First-principles data

formula	symmetry	system	theory	remark	formation energy [eV atom⁻¹]
tetragonal Ti₂IrCo₂PtAl₂	P-4m2, tetragonal	-	r2SCAN meta-GGA	-	-0.90
trigonal Rb₂NaRhCl₆	P-3m1, trigonal	-	GGA-PBEsol	-	-1.49
tetragonal CaLaCo₄Ge₄	P4/mmm, tetragonal	-	HSE06 hybrid DFT	doubtful: it includes the strain energy of another functional's geometry	-0.33
monoclinic Sc₃Sb₂Te	C2/c, monoclinic	-	r2SCAN meta-GGA	-	-1.22
Sc2GeN	P63/mmc	-	r2SCAN+rVV10	-	-1.51
monoclinic Ag₄SbSe₄	C2/m, monoclinic	-	DFT-LDA	doubtful: it includes the strain energy of another functional's geometry	0.00
HfVSe3Te	Cm	sheet, 1 layer	GGA-PBEsol	doubtful: it includes the strain energy of another functional's geometry	-0.82
monoclinic Cu₈Li₃Zn₃	C2/m, monoclinic	-	HSE06 hybrid DFT	doubtful: it includes the strain energy of another functional's geometry	-0.09
monoclinic CuNbO₃	P2₁/c, monoclinic	-	SevenNet-0 (machine-learned potential)	-	-1.84
trigonal Al₂B₂P₃As	P3m1, trigonal	-	N12	doubtful: it includes the strain energy of another functional's geometry	-0.11
monoclinic BiSb₃Se₄Te₂	Cm, monoclinic	2D slab, 1 layer	rVV10	-	-0.13
tetragonal ordered PbS₀.₂₅Se₀.₅Te₀.₂₅	P4/mmm, tetragonal	-	HSE06 hybrid DFT	-	-0.53
triclinic KNa₂YBr₃Cl₃	P1, triclinic	-	r2SCAN meta-GGA	-	-2.22
monoclinic Na₂LaSbTe₃S	Pm, monoclinic	-	GGA-PBEsol	-	-0.98
monoclinic AgGaP₂S₆	C2, monoclinic	2D slab, 1 layer	r2SCAN+D3(BJ)	-	-0.41
tetragonal ordered Zr₀.₇₅Ti₀.₂₅N	I4/mmm, tetragonal	-	GGA-PBEsol	-	-1.88
triclinic SrAg₂SiTe₃Se	P1, triclinic	-	SCAN	doubtful: it includes the strain energy of another functional's geometry	-0.59
trigonal KGeO₆I	P312, trigonal	-	HSE06 hybrid DFT	-	-1.05
hexagonal AsSeCl	P6₃mc, hexagonal	2D slab, 1 layer	r2SCAN+D3(BJ)	-	-0.36
Zr2C	R-3m	-	GGA-PBEsol	-	-0.69
TbTaO4	C2/c	-	MACE-MPA-0 (machine-learned potential)	-	-3.45
Sn2Ge3Te5	R3m	-	r2SCAN+rVV10	-	-0.13
monoclinic BeCd₃SeTe₃	Cm, monoclinic	-	GGA-PBEsol	-	-0.37
PdNiIn2	Fm-3m	-	DFT-LDA	doubtful: it includes the strain energy of another functional's geometry	-0.31